Computed values

r2SCAN on r2SCAN+rVV10 geometries gives an O atom (in C6H17HfN2O; bonded to H and Hf; accepting an H bond from O) of the adsorbed product of the step O-Hf(NEtMe)3* + H2O → O-Hf(NEtMe)2(OH)* + HNEtMe (earlier: Hf(NEtMe)4 binds at O-H and loses NEtMe as HNEtMe) on α-cristobalite SiO2(101) with 4.9 single silanols per nm² (coverage 0.61 per nm²) (remark: the product may have lower forms) a Bader charge on O in the ground state of -1.30 e, a Bader charge on O in the core-hole state, including the charge of the hole of -0.78 e and an adsorbate Bader electron gain in the core-hole state (overstates charge transfer) of 0.13.
r2SCAN on r2SCAN+rVV10 geometries gives an O atom (bonded to C and Si, and to Al of the surface) of intact adsorbed SiMe3(OMe) on bare α-Al2O3(0001) (coverage 0.73 per nm²) (remark: at best metastable, as a reacted form is lower) a Bader charge on O in the ground state of -1.44 e, a Bader charge on O in the core-hole state, including the charge of the hole of -0.84 e and an adsorbate Bader electron gain in the core-hole state (overstates charge transfer) of 0.10.
r2SCAN on r2SCAN+rVV10 geometries predicts that an O atom (in C9H17HfN2O3; bonded to O and C; one of 2 alike) of the adsorbed product of the step O-Hf(C5H5)(NMe2)2* + O3 → O-Hf(NMe2)2(C5H5O3)* (earlier: HfCp(NMe2)3 binds at O-H and loses NMe2 as HNMe2) on hydroxylated (-111) face of monoclinic-phase HfO2 bearing 2.3 terminal and 2.3 bridging OH groups per square nanometer (0.76 nm⁻² coverage) (remark: the product may have lower forms; less sure, as electrons probably drifted into a level that the hole pulls down) has a Bader charge on O in the core-hole state, including the charge of the hole of -0.29 e and an adsorbate Bader electron gain in the core-hole state (overstates charge transfer) of 0.15.
r²SCAN predicts that a hafnium vacancy (V_Hf) in HfSiO4 in I41/amd, No. 141 (charge -4, atom: O with 1 Si at 1.58 Å and 1 Hf at 2.05 Å, 2.2 Å from the defect) has a ground-state Bader charge of O of -1.44 e and a defect-induced change in the Bader charge on oxygen of 0.04 e.
r²SCAN gives Si on Ga's site next to interstitial O in beta-Ga2O3 in C2/m (charge -1, on the Ga site with 4 O at 1.84 to 1.87 Å) a Bader partial charge q on one oxygen atom lying 2.9 Å from the defect center of -1.30 e, a Bader partial charge q on one gallium atom lying 3.0 Å from the defect center of 1.99 e, a ⟨q_Bader⟩ over 2 O atoms at 3.0 Å from the defect centre of -1.29 e, a Bader partial charge q on one oxygen atom lying 3.5 Å from the defect center of -1.30 e, a Bader partial charge q on one gallium atom lying 3.5 Å from the defect center of 1.91 e and a Bader partial charge q on one gallium atom lying 3.7 Å from the defect center of 1.99 e.
r²SCAN predicts that K on Zn's site in wurtzite ZnO in P63mc (charge -1) has a ⟨q_Bader⟩ over 3 O atoms at 2.4 Å from the defect centre of -1.28 e, a Bader partial charge q on one oxygen atom lying 2.5 Å from the defect center of -1.29 e, a Bader partial charge q on one zinc atom lying 3.2 Å from the defect center of 1.26 e, a ⟨q_Bader⟩ over 9 Zn atoms at 3.3 Å from the defect centre of 1.26 e, a Bader partial charge q on one oxygen atom lying 3.3 Å from the defect center of -1.28 e and a ⟨q_Bader⟩ over 3 O atoms at 5.0 Å from the defect centre of -1.28 e.
r²SCAN gives Mg on Zn's site next to a vacancy of Zn in InGaZnO4 in P2/m (Ga and Zn ordered in rows, charge -2, atom: O with 2 Ga at 1.83 Å and 1 Mg at 2.08 Å, 2.1 Å from the defect) a ground-state Bader charge of O of -1.33 e and a defect-induced change in the Bader charge on oxygen of -0.03 e.
r2SCAN on r2SCAN+rVV10 geometries gives a surface O atom (bonded to 3 Ru, and to Si of the adsorbate; 0.4 Å above the adsorbate-free surface's top heavy atom) beside reacted SiMe3Cl (split into C3H9Si (on O) and Cl (on Ru)) on Ru(0001) slab with an ordered (2×2) overlayer of O adatoms in threefold hcp positions (¼ monolayer) (0.99 nm⁻² coverage) (remark: other products may be lower) a Bader charge on O in the ground state of -1.31 e and a Bader charge on O in the core-hole state, including the charge of the hole of -0.87 e.